Calculated properties

Within HSE, a neutral Li interstitial in SnSi3C2Ge2 [Fmm2] (32-atom cell) (remark: doubtful: the cells may differ in a second way, such as a distortion that only some of them made, so their differences needn't come from the stated change) is found to have a DOS within ~0.4 eV of EF of 0.194 states/eV per atom.
A Br_Se center (next to 3 Ta) in a sheet of VTaCSe2 (25% Br doping) was studied in GAM, where its DOS within ~0.4 eV of EF equals 0.387 states/eV per atom.
HfNbV2C4 [R3m] was studied in MGGAC, where its DOS within ~0.4 eV of EF equals 0.386 states/eV per atom.
Y7Sc7Te2Se12 [R3] (two widely spaced dopants) was studied in HSEsol, where its DOS within ~0.4 eV of EF equals 0.448 states/eV per atom.